CaHgSn (space group #186), temperature: 300 by DFT (r2SCAN) → zero-doping thermoelectric power at 300 K common to the two scattering models 0 μV/K